DFT results

SrLaZn₂Si₂ (P3̄m1), (112̄0) facet, 4.2 Å film / PBEsol / surface energy: 1.20 J/m²
Mo₅Pt₄ (I4/mmm), (110) facet, 11.8 Å film / PET-OMAD-S (machine-learned potential) / surface energy: 2.31 J/m²
Ba₄Sr₂Ca₃ (C2/m), (010) facet, 4.7 Å film / HISS (remark: doubtful: it includes the strain energy of another functional's geometry) / surface energy: 0.33 J/m²
Hf₂MoPd (P4/mmm), (110) facet, 4.7 Å film / HISS (remark: doubtful: it includes the strain energy of another functional's geometry) / surface energy: 2.23 J/m²
Cs₂RbGaF₆ (Fm3̄m), (110) facet, 6.5 Å film / r2SCAN / surface energy: 0.33 J/m²
NbW₄Mo₅ (P4/mmm), (101) facet, 9.3 Å film / PET-MAD-S 1.6 (machine-learned potential) / surface energy: 3.54 J/m²
InAl4PSb4 (I-4), (100) surface, 14.4 Å film / MACE-MPA-0+D3(BJ) (machine-learned potential) / surface energy: 0.94 J/m²
UPb₂ (Cmmm), (100) facet, 4.5 Å film / SevenNet-0 (machine-learned potential) / surface energy: 0.34 J/m²